Formula & System & Method & Remark & Transmission coefficient κ (Eckart tunneling, highest TS, 100 °C) & Transmission coefficient κ (Eckart tunneling, highest TS, 200 °C) & Transmission coefficient κ (Eckart tunneling, highest TS, 300 °C) & Transmission coefficient κ (Eckart tunneling, highest TS, 400 °C) \\
\hline
bimolecular oxidative-addition reaction between Rh(CH2CHCH2)(CO)2(g) and N2H4(g) producing Rh(CH2CHCH2)(NH2)2(CO)2(g) & - & ωB97M-V//ωB97X-D3(BJ) & spin-contaminated & 1.5 & 1.3 & 1.2 & 1.1 \\
gas-phase reaction of cobalt acetylacetonate, Co(acac)2, with OH to form Co(CH3C(O)CHC(CH2)O)(acac) and H2O & acac: acetylacetonate & ωB97M-V//ωB97X-D3(BJ) & - & 0.95 & 0.93 & 0.92 & 0.91 \\